OH-terminated amorphous SiO2 (4.1 OH nm⁻²), band of the antisymmetric C-H stretch of CH2 bonded to C and N (mixed with the antisymmetric C-H stretch of CH3 bonded to N; one mode per cell) at the reacting site after the step (O)2Hf(NEtMe)2* + H2O → (O)2Hf(NEtMe)(OH)* + HNEtMe (earlier: Hf(NEtMe)4 binds at O-H and loses NEtMe as HNEtMe, then the grafted group loses NEtMe as HNEtMe to another O-H), 1.5 nm² cell | PBEsol (remark: such values missed their lab check in r2SCAN+rVV10; one small patch, and a learned potential made the glass; the product may have lower forms) | harmonic vibrational wavenumber ν̃ 2954 cm⁻¹